{"formula": "intermetallic SrNi5Sn2", "sg": "Immm", "xc": "r2SCAN meta-GGA", "density of states at the Fermi level with spin-orbit coupling [per eV per atom]": 0.88}